r2SCAN run on Cu2ZnSiTe2Se2 (space group C2, #5), temperature: 300 K finished: lattice thermal conductivity = 5.8 W m⁻¹ K⁻¹, κ_lat without phonon-isotope scattering = 5.8 W m⁻¹ K⁻¹, lattice contribution to the thermal conductivity with 100 nm grains = 2.7 W m⁻¹ K⁻¹, thermal diffusivity of the lattice = 3.5 mm²/s, isochoric volumetric heat capacity = 1.64 MJ/(m³ K), heat-capacity-weighted anharmonic linewidth-to-frequency ratio in percent = 1.7